ordered Zn2Si0.5Ge0.5O4 in I-4; LDA (remark: doubtful: it includes the strain energy of another functional's geometry); ΔH_mix relative to Zn2SiO4 (I-42d) and Zn2GeO4 (I-42d) 4.145 meV per atom